First-principles data

compound & space group & case & functional & remark & result \\
\hline
BaCaSe2 & P63/mmc & - & DFT-r2SCAN & - & lowest zone-center optical phonon frequency (negative if imaginary) 52.86 1/cm; Tr(κ_L)/3 at room temperature 3.939 W/m-K; in-plane (⊥ c) lattice thermal conductivity at room temperature 3.919 W/m-K; c-axis lattice thermal conductivity at room temperature 3.980 W/m-K; mean κ_lat of the monoisotopic crystal at room temperature 4.054 W/m-K \\
Mg2CdZnO4 & R3m, No. 160 & - & DFT-PBEsol & - & lowest zone-center optical phonon frequency (negative if imaginary) 95.87 1/cm \\
Nb5Mo3 & P4/mmm, No. 123 & at 4.5 GPa & DFT-r2SCAN & - & lowest zone-center optical phonon frequency (negative if imaginary) 54.37 1/cm \\
K2LiIrH6 & P-3m1, No. 164 & - & PBEsol0+SOC & - & lowest zone-center optical phonon frequency (negative if imaginary) 82.18 1/cm \\
Ni6HfAl & P-6m2, No. 187 & - & DFT-PBEsol & - & lowest zone-center optical phonon frequency (negative if imaginary) 101.6 1/cm \\
Sn4HfS4Se6 & P3m1, No. 156 & on the lattice of Sn4GeS4Se6 & PET-OMAD-S+D3(BJ) (machine-learned potential) & doubtful: it relaxed to a cell whose proportions differ from the given one's by over 8% & lowest zone-center optical phonon frequency (negative if imaginary) 20.10 1/cm \\
Sb2Al2N3P & P3m1, No. 156 & - & DFT-PBEsol & - & lowest zone-center optical phonon frequency (negative if imaginary) -67.89 1/cm \\
Mn4Zn3GaSi4 & Amm2, No. 38 & - & DFT-r2SCAN & - & lowest zone-center optical phonon frequency (negative if imaginary) 108.3 1/cm \\
PdCu2Al & F-43m, No. 216 & - & PET-OMat-S (machine-learned potential) & - & lowest zone-center optical phonon frequency (negative if imaginary) 137.8 1/cm \\
VSnS2Se2 & Pm, No. 6 & at 6 GPa & r²SCAN+D3(BJ) & - & lowest zone-center optical phonon frequency (negative if imaginary) 65.14 1/cm \\
MgScNO & P4/mmm, No. 123 & at 10 GPa & DFT-PBEsol & - & lowest zone-center optical phonon frequency (negative if imaginary) 262.1 1/cm; Tr(κ_L)/3 at room temperature 39.44 W/m-K; in-plane (⊥ c) lattice thermal conductivity at room temperature 40.43 W/m-K; c-axis lattice thermal conductivity at room temperature 37.45 W/m-K; mean κ_lat of the monoisotopic crystal at room temperature 41.48 W/m-K \\
RbAgZrF6 & P312, No. 149 & - & PET-MAD-S 1.6 (machine-learned potential) & - & lowest zone-center optical phonon frequency (negative if imaginary) 27.93 1/cm \\
aluminum monotelluride (AlTe) & Fm-3m, No. 225 & +0.75% uniaxial strain along [001] & vdW-DF-C09 & - & lowest zone-center optical phonon frequency (negative if imaginary) 133.8 1/cm \\
Ag4S3O3 & P1, No. 1 & +2% biaxial strain in the (100) plane, other dimensions held & DFT-r2SCAN & - & lowest zone-center optical phonon frequency (negative if imaginary) 79.00 1/cm \\
AuInSn & F-43m, No. 216 & - & PET-OMAD-S (machine-learned potential) & - & lowest zone-center optical phonon frequency (negative if imaginary) 111.0 1/cm \\
LaLuPt2 & Amm2, No. 38 & - & HISS & - & lowest zone-center optical phonon frequency (negative if imaginary) 67.27 1/cm \\
BaSr2CdTe4 & Cmmm, No. 65 & - & DFT-PBEsol & - & lowest zone-center optical phonon frequency (negative if imaginary) 34.44 1/cm \\
B20 nickel monosilicide & - & -1.2% uniaxial strain along [111] & DFT-PBEsol & - & lowest zone-center optical phonon frequency (negative if imaginary) 116.6 1/cm \\
Ba2BN2H & R-3m, No. 166 & - & PET-MAD-S 1.6 (machine-learned potential) & - & lowest zone-center optical phonon frequency (negative if imaginary) 37.27 1/cm \\
SiSSe & Ima2, No. 46 & - & rVV10 & doubtful: it relaxed to a cell whose proportions differ from the given one's by over 8% & lowest zone-center optical phonon frequency (negative if imaginary) 66.02 1/cm \\
Ca3SeTe2 & Immm, No. 71 & - & DFT-r2SCAN & - & lowest zone-center optical phonon frequency (negative if imaginary) 78.58 1/cm \\
tI16-B2CO & - & at 5 GPa & DFT-r2SCAN & - & lowest zone-center optical phonon frequency (negative if imaginary) 373.1 1/cm; mean electronic dielectric constant ε_∞ 4.819; long-wavelength refractive index n_∞ averaged over polarisation directions 2.195; extraordinary minus ordinary refractive index 0.011 \\
V2Fe & P-3m1, No. 164 & - & DFT-r2SCAN & - & lowest zone-center optical phonon frequency (negative if imaginary) 248.1 1/cm \\
SrO3 & Aea2, No. 41 & +4.5% shear strain between [100] and [010] & DFT-r2SCAN & - & lowest zone-center optical phonon frequency (negative if imaginary) 62.84 1/cm; mean electronic dielectric constant ε_∞ 2.860; long-wavelength refractive index n_∞ averaged over polarisation directions 1.691 \\
Hf3Fe2Ni & P4/mmm, No. 123 & - & MACE-MPA-0 (machine-learned potential) & - & lowest zone-center optical phonon frequency (negative if imaginary) 57.43 1/cm \\
LaMgNi2Ga2 & P-3m1, No. 164 & at 3 GPa & DFT-HSE06 & - & lowest zone-center optical phonon frequency (negative if imaginary) 100.6 1/cm \\
Sn2PbSi & P-6m2, No. 187 & - & DFT-r2SCAN & - & lowest zone-center optical phonon frequency (negative if imaginary) 20.55 1/cm \\
Nb2S & P4/nmm, No. 129 & - & rev-vdW-DF2 & - & lowest zone-center optical phonon frequency (negative if imaginary) 77.61 1/cm \\
TiPt5P & P4/mmm, No. 123 & +2.25% shear strain between [110] and [001] & DFT-HSE06 & - & lowest zone-center optical phonon frequency (negative if imaginary) 71.35 1/cm \\
InAl4P4Sb & R3m, No. 160 & - & DFT-r2SCAN & - & lowest zone-center optical phonon frequency (negative if imaginary) 43.09 1/cm \\
Rb2CdF2Br2 & I4/mmm & - & B3LYP+SOC & - & lowest zone-center optical phonon frequency (negative if imaginary) 42.23 1/cm \\
ScB3N4 & P-4m2 & on the lattice of AlB3N4 & PET-OMat-S (machine-learned potential) & - & lowest zone-center optical phonon frequency (negative if imaginary) 98.18 1/cm \\